Computed values

With binary-encounter-Bethe (BEB) theory on G0W0 levels//ωB97X-D3(BJ), we obtain for gaseous AlCl2(dmae) (name: dichloro(2-dimethylaminoethoxo)aluminium) (remark: not checked against measurements) an electron-impact ionization rate coefficient (Maxwellian electrons, kT = 2 eV) of 4.2e-16 m³/s, an electron-impact ionization rate coefficient (Maxwellian electrons, kT = 3 eV) of 4e-15 m³/s, an electron-impact ionization rate coefficient (Maxwellian electrons, kT = 5 eV) of 2.9e-14 m³/s and an electron-impact ionization rate coefficient (Maxwellian electrons, kT = 10 eV) of 1.6e-13 m³/s.
With r2SCAN+rVV10, we obtain for (001)-oriented polar orthorhombic ZrO$_{2}$ (space group Pca2_1) between short-circuited (110)-oriented tungsten electrodes (8 cation planes thick, bcc W strained to fit the film, abrupt single-domain model, polarization counted from cubic fluorite, with 1/2 O removed and 1/2 F added for each outermost cation at its top interface, polarized away from the top interface, planes counted from the interface that the polarization points away from) (remark: not checked against measurements) an out-of-plane polar cation-anion offset in cation plane 2 of 0.30 Å, an out-of-plane polar cation-anion offset in cation plane 3 of 0.31 Å, an out-of-plane polar cation-anion offset in cation plane 4 of 0.31 Å, an out-of-plane polar cation-anion offset in cation plane 5 of 0.32 Å, an out-of-plane polar cation-anion offset in cation plane 6 of 0.32 Å and an out-of-plane polar cation-anion offset in cation plane 7 of 0.32 Å.
Calculations on the $\mathrm{Ti_{Hf}}$ defect in HfZrO$_{4}$ (HZO) (Pc, no. 7) (overall spin moment 1 μB when the defect charge is -1, 2 μB when it is -2) with DD-r2SCAN yield a transition level above valence band (-1/-2) of 5.38 eV and a transition level below conduction band (-1/-2) of 0.95 eV.
Calculations on Li on Ga's site next to interstitial H in wurtzite GaN (P63mc) (charge 0, spin 1/2, about Cs symmetry, nucleus: H with 1 N at 1.01 Å and 1 Li at 1.90 Å, part of the defect, 2.82 Å from the atom with the most spin) with r2SCAN on HSE06 geometries yield an isotropic ¹H hyperfine coupling a of 0.25 MHz, an axial ¹H hyperfine coupling b (A∥ = a + 2b) of 2.48 MHz and a net spin on the atom (in its Voronoi cell) of 0.001 electrons.
Calculations on the $\mathrm{v_{O}}$-$\mathrm{N_{O}}$ complex in rhombohedral lanthanum aluminate (R-3c, no. 167) (C1 geometry, q = +3) with RPBE at r2SCAN's lattice yield a bond length N-O (at the defect) of 1.643 Å.
With r2SCAN + T-matrix and Boltzmann transport, we obtain for the $\mathrm{B_{i}}$ defect in wurtzite beryllium oxide (defect charge +3, concentration 1e20 cm⁻³, carrier-phonon scattering not included) (remark: this method missed its lab check on dopants that give free carriers; the defect's scattering is probably a little low) a mean phonon-defect scattering rate from the force-constant change alone (3 THz) of 1.1 ns⁻¹, a mean phonon-defect scattering rate from the force-constant change alone (4 THz) of 13 ns⁻¹, a mean phonon-defect scattering rate from the force-constant change alone (6 THz) of 53 ns⁻¹, a mean phonon-defect scattering rate from the force-constant change alone (8 THz) of 66 ns⁻¹, a mean phonon-defect scattering rate from the force-constant change alone (12 THz) of 180 ns⁻¹ and a mean phonon-defect scattering rate from the force-constant change alone (16 THz) of 240 ns⁻¹.
With ωB97M-V/SMD//B3LYP-D4, we obtain for the aqueous cleavage of the W-O bond of WO2(OH)-OWO2OH (a cluster model of WO3) by two HF (3 further explicit waters, etchant at 1 mol/L, its parts already together, a path on which the metal first binds the new group) (remark: this method missed its lab check; includes the metal's uptake of water; the metal may hold too few waters; forms with a further bridge, which can be much lower, were left out) an electronic energy of the product complex relative to the separated reactants of -129.4 kJ/mol.
Calculations on CH$_{3}$CH$_{2}$OH(ads) → CH$_{3}$CHOH(ads) + H(ads) on Mo(110) at a N(CH$_{3}$)$_{2}$ precoverage of 4.5 nm⁻² (periodic surface cell of 1.12 square nanometres) with harmonic transition-state theory on RPBE//rev-vdW-DF2 (remark: the layer rearranges into a higher form than its reference, and a lower one may exist; the reactant is unbound in this method, so this means little) yield a log10 of the forward rate constant in s⁻¹ (200 °C) of 0.0, a log10 of the forward rate constant in s⁻¹ (300 °C) of 1.9 and a log10 of the forward rate constant in s⁻¹ (400 °C) of 3.3.
With rev-vdW-DF2, we obtain for NH$_{2}$ on Ir(100) (periodic surface cell of 1.19 square nanometres) a work function (0.8 per nm²) of 5.34 eV, a mean Bader charge per adsorbate (0.8 per nm²) of -0.20 e, a work function (3.4 per nm²) of 4.14 eV, a mean Bader charge per adsorbate (3.4 per nm²) of -0.23 e, a work function (5.0 per nm²) of 3.50 eV and a mean Bader charge per adsorbate (5.0 per nm²) of -0.26 e.
With r2SCAN+rVV10 on rescaled r2SCAN geometries, we obtain for F bound to the V vacancy in hexagonal VN (vanadium nitride) (P-6m2, no. 187) (remark: not checked against measurements) a log10 of the vacancies per host atom needed to trap half of the F (100 °C) of -33.7, a log10 of the vacancies per host atom needed to trap half of the F (400 °C) of -19.1 and a log10 of the vacancies per host atom needed to trap half of the F (800 °C) of -12.4.
Calculations on the $\mathrm{Li_{i}}$-$\mathrm{Mg_{Si}}$ complex in alpha-quartz silica (P3$_{2}$21, no. 154) (net charge +1, spin quantum number 1, approx. C2 local symmetry) with PBEsol on HSE06 geometries (remark: the ground state is unsure) yield a net spin on all the Li atoms of 0.00 electrons, a net spin on all the Mg atoms of -0.01 electrons, a net spin on all the O atoms of 2.03 electrons and a net spin on all the Si atoms of -0.03 electrons.
Calculations on MoSi$_{2}$ deposited by thermal ALD (MoBr$_{4}$ pulse, then Si$_{3}$H$_{8}$ pulse) on Mo/Si-terminated tetragonal MoSi$_{2}$(110) (doses: 10 Pa for 2 s then 100 Pa for 10 s, with 5 s purges) with a mean-field microkinetic model on RPBE//rev-vdW-DF2 (worse than guessing on published processes) (remark: this model missed its lab check; growth from the precursor alone may be false; self-limited growth; the amount may depend on the film's assumed reach) yield a net Mo growth per cycle (300 °C) of 12 atoms/nm², a net Si growth per cycle (300 °C) of 23 atoms/nm², a net Mo growth per cycle (400 °C) of 17 atoms/nm² and a net Si growth per cycle (400 °C) of 33 atoms/nm².
Calculations on an In atom (bonded to 5 O at 2.07 to 2.36 Å) in amorphous ternary oxide containing indium and gallium in a mole ratio of 3 to 1 (sample 5, generated by quenching, no defect introduced) with DFT (r2SCAN) (remark: such values missed their lab check, which had only other elements; a learned potential made the glass) yield a quadrupole coupling C_Q of ¹¹⁵In of 260 MHz and a field-gradient asymmetry η of 0.89.
With r2SCAN+rVV10, we obtain for polar orthorhombic (Pca21) Hf0.5Zr0.5O2 with Ga on 12.5% of the cation sites and compensating vacancies on 3.12% of the O sites ((001) film at 0% biaxial strain, one quasi-random Hf14Zr14Ga4O62 cell, uniform polarization reversal with oxygen crossing the cation planes, through Pbcm) (remark: this method missed its lab check; includes an atom's hop to another site; real films switch at far lower fields) an intrinsic coercive field from the path's steepest slope (forward) of 17.4 MV/cm and an intrinsic coercive field from the path's steepest slope (backward) of 13.5 MV/cm.
With DFT (r2SCAN), we obtain for V_As near the In$_{0.5}$Al$_{0.5}$As/In$_{0.5}$Ga$_{0.5}$As(001) interface, with the In$_{0.5}$Al$_{0.5}$As pseudomorphic (In$_{0.5}$Ga$_{0.5}$As side of interface 2, d = 9.5 Å, NN = 2 Ga + 2 In) (remark: one site in one model; shallow levels aren't counted) a stable charge across the gap of In0.5Ga0.5As of 1 e.
Calculations on Fe on Ga's site near the interface of amorphous Al2O3 on amorphous InGaZnO4 (0.4 Å into the amorphous InGaZnO4 from interface 2, at a site bonded to 5 O) with hybrid DFT (HSE06) (remark: one site in one model) yield a net spin moment (charge state 0) of 5 μB, a length of the Fe atom's shortest bond, to O (charge state 0) of 1.869 Å, an intrinsic atomic orbital (IAO) charge of the Fe atom (charge state 0) of 1.81 e and a largest Hirshfeld spin of one atom, on Fe (charge state 0) of 4.19 μB.